DFT results

crystal	symmetry	system	theory	result
rock salt calcium monoselenide (110)	#225	film 6.2 angstroms in thickness	PBE0@PBE	ionization potential 4.97 eV
ScVSiGe	Pmc21	-	PBEsol	lattice constant a 3.694 Å; lattice constant b 5.066 Å; lattice constant c 6.667 Å; density 5.232 g/cm³; mean distance to the nearest neighbour 2.518 Å; shortest distance between two atoms 2.465 Å
cubic trisodium bismuthide (110)	-	film 8.1 angstroms in thickness	PBE	work function 3.60 eV
BaZrTe6	Amm2	-	vdW-DF-C09	calculated band gap 0.00 eV